1. AgAuF₆Pt in P3̄1c, no. 163: r²SCAN energy above the convex hull 93 meV/atom, atomization energy per atom 3.14 eV atom⁻¹, density ρ 7.72 g cm⁻³, DFT+SOC formation energy -1.221 eV atom⁻¹
2. TiV2Ga in P42/mmc: r²SCAN E_form -0.3 eV atom⁻¹
3. LaSe₂Sr in R3̄m, no. 166: r²SCAN+rVV10 size of the La NMR quadrupolar coupling C_Q 1.38 MHz, highest nuclear quadrupole resonance frequency of lanthanum 0.295 MHz, V_zz at the Se nucleus 0.15 ×10²¹ V/m², electric field gradient asymmetry η at the selenium nucleus 0.00
4. hexagonal GaMnPt: r²SCAN absorptive part of the interband relative permittivity at 3 eV 9.8, absorptive part of the interband relative permittivity at 5 eV 7.5
5. C10H12N2O10Zn2 in P21/c: HSE calculated smallest direct gap 4.47 eV, calculated E_gap with SO coupling 4.44 eV
6. NbSnTi in Cmcm, no. 63: r²SCAN distance between the nearest niobium and tin atoms 2.89 Å, distance between the nearest titanium and tin atoms 2.90 Å
7. stannous phosphate in P2₁/c, no. 14: r²SCAN electron DOS mass m_de 1.6 m_e, CB effective density of states at 300 K 5.3e+19 cm^-3, gap to the next-higher conduction band 0.00 eV, hole effective mass m_h* 1.7 m_e, hole DOS mass m_dh 2.4 m_e, N_V (300 K) 9.1e+19 cm^-3
8. Ba2Cu in I4/mmm: r²SCAN+rVV10 number of 5p electrons per barium atom in filled states 6.0, mean energy of the filled barium 5p states measured from the Fermi level -14.30 eV, number of 3d electrons per copper atom in filled states 9.9, mean energy of the filled copper 3d states measured from the Fermi level -2.73 eV
9. La5Al2Sn in I4/mcm: r²SCAN net spin moment with SOC 0.16 μB per formula unit
10. AgAl₅ in P3̄m1, no. 164: r²SCAN number of 4d electrons per silver atom in filled states 9.8, mean energy of the filled silver 4d states measured from the Fermi level -5.82 eV, number of 3p electrons per aluminum atom in filled states 2.1, mean energy of the filled aluminum 3p states measured from the Fermi level -4.44 eV
11. PtAl3 in P21/m: r²SCAN absorptive part of the interband relative permittivity at 3 eV 17, absorptive part of the interband relative permittivity at 5 eV 7.1
12. Cs₂I₅PaSe in I4mm, no. 107: r²SCAN+rVV10 11 component of the elastic stiffness tensor in Voigt notation 25.5 GPa, 12 component of the elastic stiffness tensor in Voigt notation 7.5 GPa, 13 component of the elastic stiffness tensor in Voigt notation 9.9 GPa, 33 component of the elastic stiffness tensor in Voigt notation 18.8 GPa, 44 component of the elastic stiffness tensor in Voigt notation 8.6 GPa, 66 component of the elastic stiffness tensor in Voigt notation 4.0 GPa